Nb(CH3)3Cl2* scission to Nb(CH3)3Cl* + Cl* on Si-terminated NbSi2 (10-12) precovered by 7.8 Cl nm⁻², 1.53 nm² cell; r2SCAN+rVV10//rev-vdW-DF2 (remark: the same calculation in rev-vdW-DF2 missed its lab check on clean surfaces' barriers; the surface itself rearranges; an adsorbed state may be short-lived; the layer has a lower arrangement that the search missed; the layer rearranges into a higher form than its reference, and a lower one may exist); energy barrier for the surface reaction from the adsorbed initial state 3.77 eV